{"compound": "amorphous form of InGaZnO4", "system": "O atom (bonded to 2 Ga and 1 Zn; 3.91 Å from the defect) at interstitial H (charge -1; as H on metal; nearest metals In at 1.9 Å, In at 2.0 Å, Zn at 3.3 Å, Zn at 3.3 Å and Ga at 3.3 Å)", "method": "LAK on r²SCAN geometries", "remark": "such values missed their lab check; a learned potential made the glass; usually not the lowest form at this charge", "¹⁷O NMR quadrupolar coupling parameter C_Q [MHz]": 5.22}
{"compound": "amorphous indium zinc oxide with an atomic In:Zn ratio of 1:5", "system": "O atom (bonded to 1 In and 3 Zn; 3.20 Å from the defect) at interstitial H (charge -1; as H on metal; nearest metals Zn at 1.6 Å, Zn at 1.7 Å, Zn at 2.4 Å, Zn at 2.6 Å and Zn at 3.1 Å)", "method": "LAK on r²SCAN geometries", "remark": "such values missed their lab check; a learned potential made the glass; usually not the lowest form at this charge", "¹⁷O NMR quadrupolar coupling parameter C_Q [MHz]": -2.19}
{"compound": "amorphous In-Ga-Zn oxide (In:Ga:Zn = 2:1:1)", "system": "O atom (bonded to 3 In and 1 Zn; 2.82 Å from the defect) at an O vacancy holding two H (charge 0; as two H on metals; the missing O was bonded to 1 In, 1 Ga and 2 Zn; nearest metals In at 1.9 Å, Ga at 2.0 Å, Zn at 2.1 Å, Zn at 2.2 Å and Zn at 3.6 Å)", "method": "HSE06 on r²SCAN geometries", "remark": "such values missed their lab check; a learned potential made the glass", "¹⁷O NMR quadrupolar coupling parameter C_Q [MHz]": -2.13}
{"compound": "amorphous InGaZnO_x (In/Ga/Zn molar ratio 3/1/2)", "system": "O atom (neighbours Zn at 1.89 Å (which has 4 O), Zn at 1.91 Å (5 O), In at 2.10 Å (6 O); 3.59 Å from the defect) at an O vacancy holding one H (charge -1; as H on metal; the missing O was bonded to 3 In and 1 Zn; nearest metals In at 1.7 Å, In at 2.1 Å, In at 2.5 Å, In at 2.7 Å and Zn at 3.7 Å)", "method": "r2SCAN meta-GGA", "remark": "such values missed their lab check; a learned potential made the glass; it may ionize in a larger cell; metals trap two of the electrons, and in HSE06 such forms are almost never as stable as charge +1", "¹⁷O NMR quadrupolar coupling parameter C_Q [MHz]": 3.54, "quadrupolar asymmetry parameter ηQ": 0.51}